PBEsol on r2SCAN geometries gives substitutional Zr on the Pd site in amorphous Pd80Si20 (mean value over the sites sampled) (remark: the same calculation in r2SCAN missed its lab check; a learned potential made the glass; some hops end in hardly any well; some hops differ from the host atom's; sites were chosen for an easy hop of the host's atom) an activation energy of the vacancy hop relative to Pd's own (barrier difference less binding) of 0.03 eV.